[r2SCAN+rVV10 with HSE06 band edges] trigonal SnS2(0001)/orthorhombic AlGaN2(110) [wurtzite (10-10)] interface: valence band offset ΔEv (positive if lower in AlGaN2) = -0.223 eV, conduction band offset ΔEc (positive if lower in AlGaN2) = -2.33 eV
[HSE06 + spin-orbit coupling] interface of Al0.25Ga0.75As with In0.25Al0.75As0.4375P0.5625 on In0.125Al0.875As(001): conduction band offset ΔEc (positive if lower in Al0.25Ga0.75As) = -0.0537 eV, valence band offset ΔEv (positive if lower in In0.25Al0.75As0.4375P0.5625) = 0.503 eV, computed bandgap of Al0.25Ga0.75As = 1.47 eV, computed bandgap of In0.25Al0.75As0.4375P0.5625 = 1.92 eV
[r2SCAN+rVV10] film of Pb(001) on W2C(101): work of separation (WoS) = 1.94 J/m2, interfacial work of adhesion (bounded above by 2γ of the metal) = 0.933 J/m2, Young's contact angle = 0 degrees, interfacial spacing d = 1.94 Å
[hybrid DFT (HSE06)] Ti3GeO8 (C222): computed direct gap Eg^dir = 3.97 eV, computed band gap with SOC = 3.96 eV
[r2SCAN+rVV10] film of In(101) on ThO2(111): interfacial spacing d = 2.68 Å
[r2SCAN+rVV10] tetragonal Zr3Te(100) on top of cubic LaPd3(100): work of interfacial separation = 3.51 J/m2, closest atomic contact across the interface = 2.62 Å, work function difference (Zr3Te minus LaPd3) = -1.46 eV
[r2SCAN+rVV10] tetragonal Nb5Te4(110) on top of bct In(001): work of interfacial separation = 0.694 J/m2, closest atomic contact across the interface = 2.97 Å, work function difference (Nb5Te4 minus In) = -0.0991 eV
[DFT (r2SCAN)] Ca3GaAs3 (Pnma): computed E_gap = 0.74 eV
[r2SCAN+rVV10 with HSE06 band edges] orthorhombic SrSn(010)/B1 MgO(100) (remark: this method failed a lab check: a barrier's change between two metals on one substrate): barrier height ΦBn = 1.84 eV, barrier height ΦBp = 4.86 eV
[r2SCAN+rVV10] chalcopyrite CuBS2(101) on top of C-type Lu2O3(110): work of interfacial separation = 1.44 J/m2, closest atomic contact across the interface = 1.33 Å, interface dipole potential step ΔV = 2.27 eV
[DFT (r2SCAN)] Er3Si5 on ZnTe(001): γ_int = 0.188 J/m2
[r2SCAN+rVV10] Cmc21 K2Se3(010) on P-4m2 Ga2AsP(001) [zincblende (100)]: work of interfacial separation = 0.739 J/m2, closest atomic contact across the interface = 2.30 Å, interface dipole potential step ΔV = -0.531 eV